compound & symmetry & case & experimental value & functional & remark & work function [eV] \\
\hline
Sc5BiTe4 & Immm & (010) surface, 11.7 Å film & - & DFT (LDA) & - & 3.9 \\
Ag6La5Sr & - & (010) film, film thickness ~8 Å, {110}-oriented with respect to the parent cubic axes, Au in place of the outermost Ag & - & DFT-PBEsol & - & 2.9 \\
tetragonal AlCo4Ti5(101) & P4/mmm & 11.3 Å slab & - & DFT-PBEsol & - & 4.1 \\
tetragonal Co2Y3Zn(110) & P4/mmm & 4.7 Å slab & - & DFT-PBEsol & - & 2.9 \\
hexagonal C40 Si2Ti(11-20) & - & 3.9 Å slab & Si2Ti (Fddd): work function = 3.95 eV & DFT-HSE06 & - & 3.7 \\
monoclinic Mo4Ta2TiW2(100) & C2/m & 19.2 Å slab & - & HISS & - & 4.3 \\
tetragonal AsNiZn(001) & P4/nmm & 5.5 Å slab & - & DFT-r2SCAN & - & 4.7 \\
MnRhZr2 & - & (110) film, ~11 Å thick & - & optB88-vdW & - & 3.7 \\
AlCu & P21/m & (010) surface, 11.9 Å film & - & DFT-HSE06 & - & 4.6 \\
trigonal Ba6Pd2Zn(11-20) & P-31m & 15.7 Å slab & - & DFT-HSE06 & - & 2.3 \\
Si2Ti2W & - & (101) film, ≈11-Å-thick layer with the outermost Ti substituted by Nb, indices in the ordered crystal's lattice basis & - & DFT-PBEsol & - & 4.0 \\
tetragonal Ba7Bi2GaO2(001) & I4/mmm & 14.4 Å slab & - & DFT-r2SCAN & - & 2.5 \\
Cu2GdIn & - & (110) film, ca. 9 Å thick, outermost gadolinium exchanged for lutetium & - & DFT-r2SCAN & doubtful: this method may have relaxed the cell to another structure than the given one & 4.0 \\
Ti2Mo2Ru & I4/mmm & (110) surface, 4.4 Å film & - & DFT-r2SCAN & - & 4.4 \\
orthorhombic C2V3(010) & Cmcm & 4.6 Å slab & - & DFT-HSE06 & - & 4.8 \\
monoclinic Co2Ni2Ru3(010) & Cm & 3.9 Å slab & - & DFT-PBEsol & - & 4.5 \\